We ran binary-encounter-Bethe (BEB) theory on G0W0 levels//ωB97X-D3(BJ) on gaseous MnBr(CO)3 (name: bromotricarbonylmanganese) (remark: not checked against measurements) and found that its electron-impact ionization rate coefficient (Maxwellian electrons, kT = 2 eV) is 4e-16 m³/s, its electron-impact ionization rate coefficient (Maxwellian electrons, kT = 3 eV) is 3e-15 m³/s, its electron-impact ionization rate coefficient (Maxwellian electrons, kT = 5 eV) is 1.9e-14 m³/s and its electron-impact ionization rate coefficient (Maxwellian electrons, kT = 10 eV) is 9.8e-14 m³/s.